DFT results

## YGe2SbTe5 (#156)
DFT (PBE) results
hole mass (harmonic mean over directions): 0.169 m_e

## GeSi3 (#160), uniaxial strain ε = +2.4% along [0001]
DFT (PBEsol) results
remark: doubtful: the gap is so narrow that the bands may be inverted
hole mass (harmonic mean over directions): 0.197 m_e